Computed values

When the band of the bend of OH bonded to Si (mixed with the Si-O stretch of OH bonded to Si; the higher in wavenumber of 2 such; one mode per cell) at the reacting site after the step In-O-H* + HfCl4 → In-O-HfCl3* + HCl (earlier: InMe3 binds at O-H and loses Me as CH4, then H2O replaces the grafted group's Me with OH, releasing CH4 (twice)) on (101) surface of α-cristobalite SiO2 with 4.9 Q³ silanols/nm² (1.6 nm² supercell) is calculated with r2SCAN+rVV10 (remark: not checked against measurements; the product may have lower forms), the IR band intensity per simulation cell (electric field along the surface normal) is 3.2 km/mol.

When the band of the antisymmetric deformation of BH3 bonded to Si (the lower in wavenumber of 2 such; one mode per cell) at the reacting site after the step B2H6(g) → BH3* + BH3(g) (at two neighbouring top atoms (bare Si and bare Si)) on Si(111) surface with all other sites capped by H (1.2 nm² supercell) is calculated with r2SCAN+rVV10 (remark: not checked against measurements; the product may have lower forms), the IR band intensity per simulation cell (electric field along the surface normal) is 3.9 km/mol.

When the band of the N-H stretch of weakly hydrogen-bonded NH bonded to two Si (the lower in wavenumber of 2 such; one mode per cell) at the reacting site before the step N-HfCl3* + NH3 → N-HfCl2(NH2)* + HCl (earlier: HfCl4 binds at N-H and loses Cl as HCl) on β-Si3N4(0001) with 6.0 NH2 and 6.0 NH per nm² (1.5 nm² cell) is calculated with rev-vdW-DF2 (remark: not checked against measurements), the IR band intensity per simulation cell (electric field along the surface normal) is 11 km/mol.